We ran r2SCAN+D4 on 2H-LaBr2 (space group P63/mmc) and found that its shear modulus G is 10 GPa and its Young's modulus E is 25 GPa.